DFT results

gas-phase electron-impact dissociative ionization AlCl2(NC4H8) + e⁻ → Cl⁺ + AlCl(NC4H8) + 2e⁻, ligand: pyrrolidino by ωB97M-V//ωB97X-D3(BJ) (remark: not checked against measurements) -> thermochemical threshold at 0 K 18.19 eV
addition reaction OsO4 + SiH4 → OsO2(SiH3O)(OH) in the gas phase by PBE0-D3(BJ)//ωB97X-D3(BJ) (remark: not checked against measurements) -> reaction enthalpy ΔHr (298 K) -192.9 kJ/mol
gaseous IrCl2(NH2), name: amidodichloroiridium by ωB97M-V//ωB97X-D3(BJ) -> multiplicity of the most stable spin state 1
breaking of the germanium-hydrogen bond in GeH(SiH3)2-H (a molecular model of SiGe) by the F⁻ ion in water, 3 further explicit waters, etchant at 1 mol/L, direct path with no adduct by ωB97M-V/SMD//B3LYP-D4 (remark: this method missed its lab check; ωB97M-V's barriers for Ge and SiGe are far above those from measured etch rates) -> free energy of activation ΔG_act (25 °C, max. rise from reactants or any prior minimum) 182.7 kJ/mol, log10 of the pseudo-first-order Eyring rate constant per bond in s⁻¹ at 25 °C and 1 mol/L etchant -19.2, log k2 (Eyring, per bond, k2 in M⁻¹ s⁻¹, 25 °C, infinite dilution) -19.2
ML GeS (structure type: SnS), at +1% biaxial strain, relaxed from a polar start by DFT (r2SCAN) (remark: not checked against measurements) -> length of the armchair lattice vector 4.737 Å, lattice constant along the zigzag direction 3.571 Å, thickness t between the top and bottom planes of atoms 2.59 Å, polar metal displacement (armchair direction) 0.768 Å, in-plane electric polarisation (P_2D) 550 pC/m, Z_eff per metal atom over its polar displacement 3.8 e
pentatitanium trisilicide in P6_3/mcm, #193, Co diffusing by the vacancy mechanism, on Ti's site, paired with a vacancy of Ti by RPBE on r2SCAN geometries -> Co magnetic moment in the lowest-energy configuration 0.56 μB
gaseous Cu(CO)⁺, singlet, cation of: carbonylcopper by ωB97X-D3(BJ) -> Hirshfeld charge on Cu 0.78 e, Hirshfeld fragment charge of CO 0.22 e
aqueous hydrolysis of the silicon–nitrogen bond by H2O in silicon nitride modeled as the Si(OH)3-NH2 cluster, 4 further explicit waters, in pure water, an alternative to the lowest path found, associative path by LC-ωPBE-D3(BJ)/SMD//B3LYP-D4 (remark: this method missed its lab check; ωB97M-V's Si-N barriers are far below those from measured etch rates) -> free energy of activation ΔG_act (25 °C, max. rise from reactants or any prior minimum) 57.6 kJ/mol
amorphous phase of In-Ga-Zn-O with 1:4:1 cation stoichiometry, O atom (neighbours Ga at 1.87 Å (which has 4 O), Ga at 1.87 Å (4 O), Ga at 2.00 Å (4 O); 4.96 Å from the defect) at an O vacancy holding one H (charge 0; as H on metal; the missing O was bonded to 1 In, 2 Ga and 1 Zn; nearest metals Ga at 1.8 Å, Zn at 2.1 Å, In at 2.3 Å, Ga at 2.5 Å and Ga at 3.5 Å) by DFT (r2SCAN) (remark: not checked against measurements; a learned potential made the glass; it may ionize in a larger cell; this form is never the stable one in HSE06) -> isotropic component of the ¹⁷O hyperfine tensor -131 MHz, principal ¹⁷O hyperfine coupling constant of smallest magnitude -124 MHz, ¹⁷O hyperfine tensor eigenvalue of second-largest magnitude -125 MHz, ¹⁷O hyperfine tensor eigenvalue of greatest magnitude -144 MHz
otherwise bare InP(110) slab with adsorbed GaMe3, coverage 0.68 per nm², intact by RPBE-D3//r2SCAN+rVV10 (remark: the same calculation in r2SCAN+rVV10 missed its lab check; at best metastable, as a reacted form is lower in r2SCAN+rVV10) -> Ead (negative values indicate attraction to the surface) -0.90 eV
polar o-ZrO2 with 6.25% of the cations replaced by Ti, (111) film at -3% biaxial strain, one quasi-random Zr30Ti2O64 cell, uniform polarization reversal through the tetragonal structure by HSE06 on r2SCAN+rVV10 geometries (remark: not checked against measurements) -> polarization switching barrier 13.6 meV per formula unit
anatase TiO2 in I41/amd, Ni on Ti's site, in its lowest form at each charge by hybrid DFT (HSE06) (remark: an unsure charge correction; the supercell may bias an open shell's anisotropy; not checked against measurements) -> ε(-1/-2) − E_VBM at ΔV/V = +1.5% (hydrostatic) 1.511 eV, CTL (-1/-2) referenced to the valence band edge, +2% in-plane biaxial strain on (001) 1.464 eV, ε(-1/-2) − E_VBM under [100] uniaxial stress at +1% strain 1.591 eV